DFT results

## cubic TiN [Fm3̄m], close-packed ledge of type B (triangular microfacet) on the (111) surface, Ti-terminated,, not reconstructed, height of one monolayer
r2SCAN+rVV10 on rescaled PBEsol geometries results
remark: not checked against measurements; run without spin, though a magnetic state lies lower; the unreconstructed terrace may be unstable against steps; fitted to a few narrow terraces
inverse-square step repulsion constant A (A/w² contribution to the step energy per length at separation w): 1519 meV Å

## CoSi₂, close-packed B-type step (triangular microfacet) on the (111) surface, fluorite structure, unreconstructed, single-layer step
r2SCAN+rVV10 on rescaled PBEsol geometries results
remark: not checked against measurements; not resolved from the numerical error
inverse-square step repulsion constant A (A/w² contribution to the step energy per length at separation w): 442 meV Å